gas-phase ion-pair formation e⁻ + Te(OiPr)2 → Te(OiPr)⁻ + OiPr⁺ (rearranged) + e⁻ by B2GP-PLYP-D3(BJ)//ωB97X-D3(BJ) (remark: not checked against measurements) -> thermochemical threshold energy at 0 K 6.27 eV
a free-standing (011) film of 8 cation layers cut from polar orthorhombic (Pca21) ZrO2, polar axis c, with 3 NH3 taken up on each face per 38 Å² cell by one-shot HSE06 on r2SCAN+rVV10 orbitals and geometries (remark: not checked against measurements; the bare film is only metastable; it may have no barrier to the lower form; some molecules are loosely bound and turn easily; sensitive to the arrangement of H; only metastable) -> change in ionisation energy from the bare film (from the bulk band edge, mean of both faces) -0.90 eV
monoclinic InGaZnO<sub>4</sub> [P2/m], vacancy-H pair (V<sub>In</sub>–H<sub>i</sub>), ordered-cation cell, In site, coordination number 6 (O), d<sub>avg</sub> = 2.19 Å, M = 1 μB (q = +1), M = 0 μB (q = 0) by HSE06 + one-dimensional multiphonon theory (remark: one charge is never the lowest (negative U); near or past the s-wave limit, so it only shows fast capture; such values missed their lab check badly, and real capture can be far faster) -> direct multiphonon capture cross-section at 300 K (hole capture at charge 0) 4.2e-14 cm², direct multiphonon capture cross-section at 150 K (hole capture at charge 0) 6.9e-14 cm², direct multiphonon capture cross-section at 450 K (hole capture at charge 0) 3e-14 cm², direct multiphonon capture coefficient at 300 K (hole capture at charge 0) 3.4e-07 cm³/s, activation energy of the capture cross-section near 300 K (hole capture at charge 0) -0.02 eV
ferroelectric orthorhombic HfO<sub>2</sub>, substitutional La on the Hf site (La<sub>Hf</sub>), charge 0, spin 1/2, about C1 symmetry, nucleus: Hf with 7 O at 2.02 to 2.25 Å, 2.1 Å from the atom with the most spin, mean of 2 alike by HSE06 (remark: a lower, rearranged state exists; the electron may be partly the host's own; the isotropic part lacks core polarization) -> principal ¹⁷⁷Hf hyperfine value (smallest in size) -23.0 MHz, principal ¹⁷⁷Hf hyperfine value (middle in size) -24.5 MHz, principal ¹⁷⁷Hf hyperfine value (largest in size) -26.6 MHz
As-terminated In<sub>0.5</sub>Ga<sub>0.5</sub>As(001)/Al<sub>2</sub>O<sub>3</sub> heterostructure, As atom (bonded to 1 H at 1.50 Å, 1 Al at 2.45 Å, 1 Ga at 2.52 Å and 1 In at 2.65 Å; bonded to the added H; 1.4 Å into the In0.5Ga0.5As from the interface) at a regular As-As bond with added 2 H (charge 0; 1.2 Å into the In0.5Ga0.5As from the interface) in a stack by HSE06 ΔSCF (remark: atoms' shifts narrowly missed their lab check; one small model of the interface; the alloy is an ordered stand-in; atoms move off their sites) -> core-level As 3d binding-energy shift (relative to the mean line inside the In0.5Ga0.5As without the defect) 0.37 eV
reaction NiCp(NO)* → Ni(cyclo[CCHCHCHCH])(NO)* + H* on Ni-terminated δ-Ni2Si(100) (axes b < a < c) precovered with 2.9 N(CH3)2 per nm², 1.05 nm² of surface per periodic cell by harmonic transition-state theory on r2SCAN+rVV10//rev-vdW-DF2 (remark: the same calculation in rev-vdW-DF2 missed its lab check on clean surfaces' barriers; the layer rearranges into a higher form than its reference, and a lower one may exist; an adsorbate's ring lies on the surface, and has nearly left its metal; the surface itself rearranges; may be too fast, as any rise to the separated fragments isn't counted) -> log10 of the forward rate constant in s⁻¹ (200 °C) 4.2, log10 of the forward rate constant in s⁻¹ (300 °C) 6.1, log10 of the forward rate constant in s⁻¹ (400 °C) 7.3
amorphous indium gallium oxide with an atomic In:Ga ratio of 1:2, O atom (bonded to 1 In and 1 Ga; 3.13 Å from the defect) at an O vacancy with one H 3.4 Å away (charge +1; as H on metal; the missing O was bonded to 1 In and 3 Ga; the metals nearest to the vacant site are Ga at 1.8 Å, Ga at 2.0 Å, Ga at 2.2 Å, In at 2.7 Å and Ga at 3.3 Å) by r2SCAN (remark: such values missed their lab check; a learned potential made the glass) -> quadrupole coupling C_Q of ¹⁷O -6.60 MHz, field-gradient asymmetry η 0.51
bare Al(111), band of the Al-Cl stretch of Cl bonded to Al and Mo (the higher in wavenumber of 2 such; 2 modes per cell) at the reacting site after the step MoCl4* → MoCl3* + Cl* (earlier: MoCl5 dissociates at its bond to Cl), 1.1 nm² cell by r2SCAN+rVV10 (remark: the product may have lower forms) -> mean length of the stretching bonds 2.196 Å, Cartesian force constant between the bond's two atoms (along the bond) 9.0 eV/Å²